DFT results

PbMg2Cl6 (P-31m) was studied in HSEsol, where its formation energy equals -1.76 eV/atom. Within DFT-PBE, TmNi2B2C (I4/mmm) (remark: 4f moments left out) is found to have a net spin moment of 0.00 μB/atom.